| crystal | system | theory | remark | result |
|---|---|---|---|---|
| Si(001)-2×1 with all other surface sites capped by H | band of the antisymmetric Si-H stretch of SiH3 bonded to Si (2 modes per cell) at the reacting site after the step Si2H6(g) → Si2H5* + H* (at the two atoms of one dimer (bare Si and bare Ge)), A_cell = 2.4 nm² | PBEsol | the product may have lower forms | ω_harm (intensity-weighted mean) 2147 1/cm |
| SiO2 (amorphous, surface OH: 4.1 nm⁻²) | band of the bend of OH bonded to Si (the 2nd highest in wavenumber of 3 such; one mode per cell) at the reacting site before the step O-H* + SiH3(NiPr2) → O-SiH3* + HNiPr2, A_cell = 1.5 nm² | r2SCAN+rVV10 | such values missed their lab check in r2SCAN+rVV10; one small patch, and a learned potential made the glass | harmonic vibrational wavenumber ν̃ 921 1/cm |